DFT results

[DFT (r2SCAN)] Y₂Ir₃Si₄ (space group Cmce): unscreened plasma frequency = 3.34 eV, rms Fermi velocity ⟨v_F²⟩^(1/2) = 4.32 ×10⁵ m/s, product of resistivity and mean free path = 21.9 ×10⁻¹⁶ Ω m², lowest plasma frequency ωp = 2.89 eV, maximum plasma energy ħω_p = 4.00 eV, resistivity × MFP along the best axis = 16.9 ×10⁻¹⁶ Ω m²
[r2SCAN+rVV10] Ba₂USe₂S₂ (space group I4/mmm): unscreened plasma frequency = 1.33 eV, rms Fermi velocity ⟨v_F²⟩^(1/2) = 2.93 ×10⁵ m/s, product of resistivity and mean free path = 83.5 ×10⁻¹⁶ Ω m², lowest plasma frequency ωp = 0.27 eV, maximum plasma energy ħω_p = 1.62 eV, resistivity × MFP along the best axis = 56.5 ×10⁻¹⁶ Ω m²